Computed values

a-InGaZnO4 at a low density of 5.24 g/cm³, Ga atom (bonded to 5 O at 1.87 to 2.17 Å), quenched sample no. 6, free of defects / HSE06 on r2SCAN geometries (remark: such values missed their lab check; a learned potential made the glass) / C_Q(⁷¹Ga) 5.8 MHz